First-principles data

Compound  Case  Theory  Remark  Result
Sc(Me-amd)Cp adsorbed on Sc/Si-terminated ScSi(010) (axes c < a < b)  Me-amd: N,N'-dimethylacetamidinate  rev-vdW-DF2  -  maximum C-C bond length within the adsorbate 1.50 Å
Cu(hfac)(cod) adsorbed on Al/Cu-terminated θ-CuAl2(101)  cod: 1,5-cyclooctadiene, hfac: hexafluoroacetylacetonate  rev-vdW-DF2  -  maximum C-C bond length within the adsorbate 1.55 Å; intra-adsorbate Cu–O bond length 2.21 Å; longest O-C bond length in the adsorbate 1.44 Å; longest C-F bond length in the adsorbate 1.41 Å
cyclo[CH(SiI)CHCHCHCH](ads) on Mo₅Si₃(110), Si-terminated  -  rev-vdW-DF2  a bond is so stretched that an adsorbate may be little more than its pieces  maximum C-C bond length within the adsorbate 1.57 Å